{"compound": "Ga1 La2 Ni2 (010)", "space_group": "C2/c", "system": "slab thickness = 5.5 Å", "method": "vdW-DF-C09", "N(E) within ~0.2 eV of EF [states/eV per atom]": 0.824}
{"compound": "In1 Nb3", "space_group": "Pm3̄n", "system": "Cr_Nb, 1 of 24 replaced", "method": "r²SCAN", "remark": "doubtful", "M_tot per cell [Bohr magnetons]": 4.267}